First-principles data

When PbK2F2Cl2 (space group I4/mmm) is calculated with AM05, the calculated minimum direct band gap is 3.443 eV.
We ran DD-RSH-CAM on Sr2Sn (space group Fm-3m) and found that its calculated minimum direct band gap is 0.942 eV.
We ran GGA-PBEsol on SrAlGaS4 (space group I222) and found that its low-frequency dielectric constant is 9.8.
When ZrHfCSb (space group P-6m2) is calculated with optB86b-vdW, the volume is 17.5 Å^3/atom.
When InGaAsBi (space group I212121) is calculated with HISS, the calculated VBM–CBM gap is 0.00 eV.
We ran AM05 on anti-Ruddlesden-Popper Na4OI2 and found that its E_f is -1.36 eV/atom.
When Ru2BaBGe2 (space group P4/mmm) is calculated with r²SCAN, the volume is 18.5 Å^3/atom.
When Zr2CrAu (space group Fm-3m) (on the lattice of Zr2MoAu) is calculated with WC, the density of electronic states g(E) within roughly 0.2 eV on either side of the Fermi level is 1.127 states/eV per atom, the Fermi velocity averaged over the Fermi surface is 2.645 10⁵ m/s, the spin polarization near the Fermi level is -29.75 % and the maximum spin magnetic moment on a single atom is 1.509 μB.
We ran r²SCAN on Au4GeBi2S (space group I4/mmm) and found that its lowest q = 0 optical phonon frequency ν_opt (minus sign if imaginary) is -204.6 cm⁻¹.
When YAgK2I6 (space group R3) is calculated with GGA-PBEsol, the harmonic average of the effective mass of holes over crystal directions is 0.705 m_0, the GH is 4.39 GPa, the Hill Young's modulus EH is 12.27 GPa, the stiffness matrix element C11 is 29.90 GPa and the stiffness matrix element C12 is 21.28 GPa.
We ran rVV10 on AuO2F6 (space group P-1) (under 1 GPa) (remark: without LO-TO splitting) and found that its maximum zone-center phonon frequency (no LO-TO splitting) is 1656 cm⁻¹.
We ran HSE on IrSrGe2 (space group R-3m) and found that its lowest q = 0 optical phonon frequency ν_opt (minus sign if imaginary) is -52.99 cm⁻¹.